DFT results

compound	system	theory	remark	NQCC C_Q for ¹⁷O [MHz]
a-InGaZnO4 cooled at a rate of 270 × 10¹² K/s	O atom (bonded to 2 Ga and 1 Zn; 3.54 Å from the defect) at interstitial H (charge +1; as a hydroxyl; nearest metals Ga at 2.3 Å, Ga at 2.7 Å, Zn at 2.7 Å, In at 2.8 Å and Zn at 3.0 Å)	HSE06 on r2SCAN geometries	such values missed their lab check; a learned potential made the glass	5.17